[r2SCAN] NiSi (Pnma), Rh migration by the interstitial mechanism, axes b < a < c: Bader charge on Rh at the saddle point = -1.27 e, magnetic moment of Rh at the transition state = 0 μB, relaxation volume at the saddle point = 21.4 Å3, shortest Rh–Si separation in the transition-state geometry = 2.16 angstrom, shortest Rh–Ni separation in the transition-state geometry = 2.56 angstrom
[r2SCAN] excess Rh atom in non-crystalline LaAlO₃, in charge state +1, mean value across supercells (remark: a learned potential made the glass): atoms-in-molecules charge of Rh at the migration TS = 0.44 e, transition-state total magnetic moment for migration = 0.0 μB, first-neighbor distance of Rh at the saddle point for migration = 2.00 angstrom, transition-state strain energy of the glass matrix for migration = 2.42 eV